Crystal & Case & Theory & Remark & Result \\
\hline
NaCl-type ZnO with 25% Na and 25% Al substitution on the cation sublattice & stress-free, one quasi-random Zn24Na12Al12O48 cell & DFT-r2SCAN & not checked against measurements & lattice parameter a 4.262 Å \\
Hf$_{0.75}$Zr$_{0.25}$O$_2$:Si (Pca2₁, Si on 6.25% of cation sites) & stress-free, one quasi-random Hf23Zr7Si2O64 cell & DFT-HSE06 & not checked against measurements & lattice parameter a 5.313 Å; b 5.001 Å; cell length c 5.045 Å \\
Ca/Si co-doped zinc-blende Al$_{0.67}$Sc$_{0.33}$N (2.08% Ca and 2.08% Si, as fractions of cation sites) & stress-free, one quasi-random Al30Sc16SiCaN48 cell & DFT-PBEsol & not checked against measurements & lattice parameter a 4.545 Å \\
Ca/Sn co-doped zinc-blende GaN (12.5% Ca and 12.5% Sn, as fractions of cation sites) & stress-free, one quasi-random Ga36Ca6Sn6N48 cell & r2SCAN+rVV10 & not checked against measurements & lattice parameter a 4.634 Å \\
rutile-type TiO$_2$ with 2 Ga and 1 Mo substituted on the Ti sublattice per 16-formula-unit cell & lowest arrangement found, stress-free, space group Cm, the ideal rutile cell's axes a ≤ b & r2SCAN+rVV10 & not checked against measurements & lattice parameter a 4.591 Å; lattice constant b 4.591 Å; unit-cell dimension c 2.951 Å; formula-unit volume 31.11 Å³; greatest deviation of any interaxial angle from 90° 0.3 ° \\
vacancy-compensated Al-doped zinc-blende ZnO (Al on 4.17% and vacancies on 2.08% of cation sites) & stress-free, one quasi-random Zn45Al2O48 cell & DFT (LDA) & - & lattice parameter a 4.481 Å \\
polar o-ZrO$_2$ co-doped with cation-site Al (3.12%) and anion-site Cl (1.56%) & stress-free, one quasi-random Zr31AlO63Cl cell & DFT-r2SCAN & not checked against measurements & lattice parameter a 5.314 Å; b 5.074 Å; cell length c 5.105 Å \\
SrTiO$_3$–SrZrO$_3$ perovskite superlattice with (110) orientation & 2 and 2 cation planes in turn, stress-free, space group Pc, pseudocubic axes a ≤ b & DFT-PBEsol & not checked against measurements & lattice parameter a 3.985 Å; lattice constant b 3.985 Å; unit-cell dimension c 4.040 Å; formula-unit volume 64.16 Å³; average M–X–M angle between connected octahedra 160.7 ° \\